Cd3Zn2Te5 in Cm
functional: bond-order (force field)
B0: 43 GPa

CuBiO2 in C2/m
functional: MACE-MPA-0 (machine-learned potential)
B0: 50 GPa

Mo5WSi2 in P-4m2
functional: hybrid DFT (HSE06)
B0: 283 GPa

MoWCo4Ni2 in Cmmm
functional: DFT (r2SCAN)
B0: 284 GPa

Ir2NiCu2Al5 in Amm2
functional: DFT (PBEsol)
B0: 180 GPa

Mg2Cd2Zn4Te5Se3 in Pm
functional: PET-OMat-S+D3(BJ) (machine-learned potential)
B0: 46 GPa

La3PdPt3Ga4 in Imm2
functional: DFT (PBEsol)
B0: 102 GPa

CaMgCu in P2_1/c
functional: PET-MAD-S 1.6 (machine-learned potential)
B0: 40 GPa